First-principles data

oxygen vacancy near the a-La2O3/a-SiO2 interface (layer: amorphous La2O3, distance from interface 2: 1.5 Å, bonded atoms: 4 La) was studied in TASK (remark: one site in one model; a nearby site is lower; a lower state of another sort isn't counted; not converged with the cell's size; a lower structure may be missing; the same calculation in HSE06 missed its lab check), where its transition level above valence band of amorphous La2O3 (+2/+1) equals 3.10 eV.